## PdNi [Pmmn, #59]
EAM (force field) results
G_VRH: 43.73 GPa
Young's modulus (Voigt–Reuss–Hill average): 120.1 GPa
VRH Poisson's ratio: 0.373
longitudinal sound velocity v_l (polycrystalline): 4.551 km s⁻¹
aggregate shear-wave velocity V_S: 2.048 km s⁻¹
θ_D^el: 291.3 K

## TiO2, (001)-oriented film, thickness of about 9 Å, with substitution of the outermost O by S
GGA-PBE results
calculated lowest direct bandgap: 0.587 eV

## Ge3Si2C [Cm, #8], (010) face, thickness t = 3.6 Å
GGA-PBEsol results
surface energy γ: 0.88 J/m2

## Hf2CO [R-3m], (10-10) surface, 4.7 Å film
GGA-PBE results
vacuum work function: 3.87 eV

## double perovskite Ca2ZnWO6
RPBE results
remark: doubtful: it includes the strain energy of another functional's geometry
enthalpy of formation: -2.22 eV/atom

## GaAlNP [P3m1, #156], (11-20) face, thickness t = 3.5 Å
r2SCAN meta-GGA results
electron affinity: 2.98 eV

## WGeSi [I4mm, #107]
PET-OMAD-S (machine-learned potential) results
lowest zone-center optical phonon frequency (negative if imaginary): 183.2 cm-1

## Hg4ZnTe5 [R3m, #160], (11-20) face, thickness t = 4.5 Å
HSE06 hybrid DFT results
calculated band gap: 2.10 eV

## tetragonal LaC2
GGA-PBE results
unit-cell parameter a: 3.947 Å
c-axis lattice parameter: 6.574 Å
ρ_calc: 5.283 g cm⁻³
mean distance to the closest neighbouring atom: 1.744 Å
minimum distance between any two atoms: 1.296 Å
observed: a = 3.934, c = 6.572 Å (CaC2 type, 297 K, neutron diffraction), density = 5.29 g/cm³ (tetragonal, 298 K)

## InGaSe2 [P3m1, #156], two-dimensional crystal, layer count 2
PBE+D3 results
cleaving energy: 0.30 J/m2

## TeSe7 [Pm-3m, #221]
DFT-LDA results
remark: doubtful: it includes the strain energy of another functional's geometry
enthalpy of formation: 0.09 eV/atom

## Li2SeO4 [P21/c, #14]
r2SCAN meta-GGA results
ρ_calc: 2.909 g cm⁻³
mean distance to the closest neighbouring atom: 1.721 Å
unit-cell parameter a: 8.671 Å
b-axis lattice constant: 5.137 Å
c-axis lattice parameter: 8.449 Å
conventional unit-cell parameter β: 107.9 °

## phenacite-type Ge3N4, (0001) face, thickness t = 6.2 Å
DFT-LDA results
calculated lowest direct bandgap: 0.961 eV

## PtNiGeSi [P21/m], (010) surface, 5.3 Å film
GGA-PBEsol results
density of states within about 0.2 eV of the Fermi energy: 0.564 states/eV per atom

## YCu4Al8 [Immm], neutral Cu vacancy, 26-atom cell
GGA-PBEsol results
average outward movement of the atoms coordinating the defect site: -0.036 Å
maximum atomic displacement in the host lattice: 0.078 Å

## BP, (110)-oriented film, thickness of about 10 Å, with substitution of the outermost P by Sb
vdW-DF-cx results
density of states within about 0.2 eV of the Fermi energy: 0.167 states/eV per atom

## Ni3Fe [Pmmn]
PW91 results
net spin moment: 1.16 μB/atom
observed: Fe0.25Ni0.75 (Pm-3m): saturation moment per atom = 1.22 μB (single crystal, 300 K, atomically ordered, volume magnetization)

## Si4GeC3 [Cm, #8]
GGA-PBE results
density of states within about 0.4 eV of the Fermi energy: 0.127 states/eV per atom

## beta-Y2Si2O7 [C2/m], Ga substituting for Si, 25% Ga
revTPSS results
total magnetization of the cell: 0.998 μB
maximum spin magnetic moment on a single atom: 0.389 μB

## SnHf3O8 [Immm, #71], (001) face, thickness t = 3.4 Å
SevenNet-0 (machine-learned potential) results
surface energy γ: 1.76 J/m2

## TaMoN2 [P-6, #174]
PET-OMat-S (machine-learned potential) results
K_0: 306 GPa

## ZrTe2 [P-3m1, #164], neutral tellurium vacancy, (0001)-oriented, in-plane biaxial strain of +1%, supercell size 27 atoms
PBE+D3(BJ) results
average outward movement of the atoms coordinating the defect site: 0.278 Å
maximum atomic displacement in the host lattice: 0.284 Å

## melilite-type Ba2ZnGe2O7, aluminum substituting for germanium, site fraction 1/4
GGA-PBEsol results
total magnetization of the cell: 0.999 μB
maximum spin magnetic moment on a single atom: 0.157 μB

## Ge7Si3 [Cm], Sb substituting for Si (next to 3 Ge and 1 Si), 1 in 9
GGA-PBE results
calculated widest gap in the density of states around E_F: 0.327 eV
calculated highest occupied to lowest unoccupied eigenvalue gap: 0.000 eV

## beta1-NiZn, (110) face, thickness t = 11.5 Å
WC results
vacuum work function: 4.45 eV

## Mg2SiGeO6 [R3, #146]
GGA-PBEsol results
effective mass of electrons: 0.38 mₑ

## In2SeS [Pm, #6], two-dimensional crystal, layer count 2
PBE+D3(BJ) results
cleaving energy: 0.30 J/m2

## K2NiF4-type Ba2PbO4, (001) face, thickness t = 6.7 Å
revPBE+D3(BJ) results
E_vac − E_VBM: 3.63 eV

## Ge6Si [C2/m]
r2SCAN meta-GGA results
unit-cell parameter a: 6.903 Å
b-axis lattice constant: 3.985 Å
c-axis lattice parameter: 22.89 Å

## Ge2PbC3, indium substituting for germanium (4-fold site) in a sheet, +1.2% in-plane biaxial strain, 12.5% In doping
GGA-PBEsol results
density of states within about 0.4 eV of the Fermi energy: 0.243 states/eV per atom

## AlB2-type TiB2 [P6/mmm], W substituting for Ti, 1 in 8
GGA-PBE results
remark: doubtful: it includes the strain energy of another functional's geometry
ΔE_sub: 2.16 eV

## Mg2CdZnO4 [P4/mmm, #123], sodium substituting for magnesium, site fraction 1/8
GGA-PBE results
ΔE_sub: 2.27 eV